First-principles data

r2SCAN ΔSCF on r2SCAN+rVV10 geometries run on Ru(0001), with a quarter layer of O in hcp hollows (2×2), Cl atom (bonded to B) of intact adsorbed BCl3, coverage 0.99 per nm² (remark: its lab check passed, but had no case like this; at best metastable, as a reacted form is lower) finished: Cl 2p3/2 BE (vs. E_F, one-point calibration to experiment) = 198.70 eV
PBEsol ΔSCF on r2SCAN+rVV10 geometries run on bare Ge(100), with buckled dimers (p(2×2)), Cl atom (bonded to Mo, and to Ge of the surface) of intact adsorbed MoO2Cl2, coverage 0.78 per nm² (remark: its lab check passed, but had no case like this) finished: Cl 2p3/2 core-electron binding energy (CEBE) from the adsorbate-free substrate's vacuum level on a scale anchored to one measured line = 203.81 eV
PBEsol ΔSCF on r2SCAN+rVV10 geometries run on clean RuAl(110), Cl atom (bonded to Al and 2 Ru of the surface) of reacted AlMe2Cl (split into C2H6Al (on Ru) and Cl (on Al and Ru)), surface coverage 1.00 nm⁻² (remark: its lab check passed, but had no case like this; other products may be lower) finished: Cl 2p3/2 BE (vs. E_F, one-point calibration to experiment) = 198.97 eV
RPBE ΔSCF on r2SCAN+rVV10 geometries run on bare TiN(100), Cl atom (bonded to Mo, and to Ti of the surface; one of 4 alike) of intact adsorbed MoCl5, coverage 0.86 per nm² (remark: its lab check passed, but had no case like this; may be in another magnetic state) finished: Cl 2p3/2 BE (vs. E_F, one-point calibration to experiment) = 198.66 eV